First-principles data

Crystal	System	Method	Remark	Base-10 logarithm of the per-site reverse rate constant in s⁻¹ at 300 °C and unit coverages
the reaction Al(hfac)I2* → AlI2* + hfac* on Al/Cu-terminated θ-CuAl2(101)	hfac: hexafluoroacetylacetonate	harmonic transition-state theory on optB88-vdW//rev-vdW-DF2	the same calculation in rev-vdW-DF2 missed its lab check on barriers; the surface itself rearranges; DFT didn't follow the whole path	10.3
Ta(CH3O)4(NH2)* → Ta(CH3O)4* + NH2* on the N-terminated ε-TaN(10-11) surface	-	harmonic transition-state theory on RPBE//rev-vdW-DF2	-	-4.8
the reaction HCOOH* → HCO* + OH* on Ru(10-15) precovered with 8.9 O per nm²	1.35 nm² cell	harmonic transition-state theory on optB88-vdW//rev-vdW-DF2	the same calculation in rev-vdW-DF2 missed its lab check on clean surfaces' barriers; the layer rearranges into a higher form than its reference, and a lower one may exist; the barrier may be too high, as the path starts above the reactants' lowest state; the search may have missed a lower arrangement of the layer	3.6
*Mo(NH3)(CO)4 → *Mo(CO)4 + *NH3 on β-Mo2N(001) (Mo/N-terminated)	-	harmonic transition-state theory on RPBE//rev-vdW-DF2	a bond is so stretched that an adsorbate may be little more than its pieces; a ligand is bound by another atom than usual; the program warned about an electronic state; only an estimate, as no saddle converged	11.9